DFT results

formula & symmetry & system & measured & theory & remark & result \\
\hline
CaAuAs & - & (11-20) film, about 11 Å thick (on the ordered crystal's own axes), with Bi for the outermost As & - & rev-vdW-DF2 & - & density of states within about 0.2 eV of the Fermi level 0.290 states/eV per atom \\
CaCoSi & P4/nmm & Rh substituting for Co, 1 in 8 & - & r²SCAN & - & lattice constant a 3.899 Å; lattice constant c 7.556 Å; mean distance from the doped site to its 4 nearest neighbours 2.347 Å; change in volume per atom 0.021 % \\
ZnTa$_2$O$_6$ (zinc tantalate) & Imm2, no. 44 & (100)-oriented surface, 11.3 Å slab & - & HSE06 & - & surface energy 0.93 J/m2 \\
TiTaRuAl5 & P4/mmm & - & - & SOGGA & - & volume 15.1 Å³/atom \\
MnN$_4$H$_8$Cl$_2$ (bis(hydrazine)manganese(II) chloride) & C2/m, no. 12 & - & - & r²SCAN+rVV10 & - & calculated widest gap near the Fermi level 2.819 eV; calculated gap between filled and empty levels 2.819 eV \\
Cu5AgO2 & Cm & - & - & r²SCAN+D4 & doubtful: it includes the strain energy of another functional's geometry & energy of mixing from Ag3O and Cu3O in the P-31m structure 23.10 meV/atom \\
H$_2$LiN & - & 2D sheet & - & HSE06 & - & electron affinity 1.12 eV \\
B2 CuPd & Pm$\bar{3}$m, no. 221 & - & - & r²SCAN & - & density of states within about 0.4 eV of the Fermi level 1.016 states/eV per atom \\
Ag$_2$Pd$_3$Y$_3$ & P6$_3$/mcm, no. 193 & neutral Ag-on-Y antisite, vs. pure elements, 32 atoms/cell & - & r²SCAN & - & defect formation energy 1.44 eV \\
NTi$_6$ & C2/m, no. 12 & - & - & TM & - & density of states within about 0.4 eV of the Fermi level 0.912 states/eV per atom \\
CSc$_4$Sn$_2$(001) & I4/mmm, no. 139 & 14.8 Å slab & - & HSE06 & doubtful: it includes the strain energy of another functional's geometry & surface energy 0.66 J/m2 \\
Fe2Ga2S5 & P-3m1 & sheet, 2 layers & - & v2-sregTM & not the ground state & net moment 0.87 μB/atom \\
Ti2WCo3Ge3 & Amm2 & (010) surface, 5.2 Å film & - & HSE06 & doubtful: it includes the strain energy of another functional's geometry & surface energy 2.02 J/m2 \\
Cd2HgS3 & P3m1 & (11-20) surface, 4.1 Å film & - & PBE0@PBE & - & calculated band gap 3.36 eV \\
Sr2Ru3O8 & C2/m & - & - & r²SCAN+rVV10 & - & density of states within about 0.4 eV of the Fermi level 0.281 states/eV per atom; spin polarisation near the Fermi level -89.40 %; largest spin moment on one atom 1.307 μB \\
Au$_3$Cu$_2$In$_3$Pd(10$\bar{1}$0) & P$\bar{6}$2m, no. 189 & 19.8 Å slab & - & r²SCAN & - & work function 4.77 eV \\
Cu$_2$MgMnS$_4$(100) & I$\bar{4}$2m, no. 121 & 10.6 Å slab & - & r²SCAN & - & work function 5.38 eV \\
Fe$_5$Si & Cmmm, no. 65 & - & - & HSEsol & - & density of states within about 0.2 eV of the Fermi level 0.362 states/eV per atom; spin polarisation near the Fermi level -36.16 %; largest spin moment on one atom 2.889 μB \\
IrMg$_6$ & Cmcm, no. 63 & neutral Ir-on-Mg antisite (next to 2 Ir and 7 Mg), 42-atom supercell & - & LDA & - & density of states within about 0.4 eV of the Fermi level 0.449 states/eV per atom \\
Ga$_2$PdY(010) & Cmcm, no. 63 & 15.0 Å slab & - & HSE06 & - & density of states within about 0.2 eV of the Fermi level 0.353 states/eV per atom \\
YNbSi & I4/mmm & (100) surface, 3.9 Å film & - & PBEsol & - & calculated band gap 0.00 eV \\
hexagonal InGaO3 & P63/mmc & Be substituting for Ga, 1 in 6 & undoped InGaO3 (β-Ga2O3 type, C2/m): band gap 3.3 eV (approximate) & DSH & doubtful & calculated widest gap near the Fermi level 1.756 eV; calculated gap between filled and empty levels 1.756 eV; net spin moment of the cell 1 μB \\
InTaO$_4$ (indium tantalate) & Cmmm, no. 65 & (100)-oriented surface, 6.8 Å slab & - & HSE06 & - & surface energy 1.70 J/m2 \\
Ir$_2$TaTi(110) & P4/mmm, no. 123 & 10.2 Å slab & - & r²SCAN & - & surface energy 2.65 J/m2 \\
Ba$_2$Nb$_3$O$_{12}$Pb$_2$Ta & I4mm, no. 107 & - & - & BEEF-vdW & doubtful: it includes the strain energy of another functional's geometry & energy of mixing from BaPbTa2O6 and BaPbNb2O6 in the P4/mmm structure -5.763 meV/atom \\
HfMg$_4$O$_8$Sn & F$\bar{4}$3m, no. 216 & substitutional In impurity at the Sn site, 1 out of 4 & - & MS-PBEl & - & calculated widest gap near the Fermi level 3.051 eV; calculated gap between filled and empty levels 0.000 eV \\
C$_2$Co$_2$Sr & I4/mmm, no. 139 & substitutional Ni impurity at the Co site, 1 out of 10 & - & PET-OMat-S (machine-learned potential) & - & substitution energy 0.57 eV \\
MoPt$_4$ & I4/m, no. 87 & - & - & EAM (force field) & - & volume 15.2 Å³/atom \\
Cs$_2$PtSSe & Imm2, no. 44 & - & - & LDA & - & calculated widest gap near the Fermi level 0.962 eV; calculated gap between filled and empty levels 0.962 eV \\
Sc2GaTe & Cmcm & (010) surface, 11.0 Å film & - & PBEsol & - & work function 3.89 eV \\
SnTe$_2$ (tin ditelluride) & P$\bar{3}$m1, no. 164 & (0001)-oriented surface, 22.8 Å slab & - & PBEsol & - & mean distance to the nearest neighbour 3.011 Å; distance between the film's outermost nuclei 20.33 Å; shortest distance between two atoms 2.972 Å \\
kesterite-type CZTSe & - & substitutional Na impurity at the Cu site (site 2 of 2), 1 out of 10 & undoped Cu2ZnSnSe4 (I-4): band gap 1.05 eV (single crystal, electrolyte electroreflectance) & PBEsol+U & - & calculated widest gap near the Fermi level 0.244 eV; calculated gap between filled and empty levels 0.244 eV \\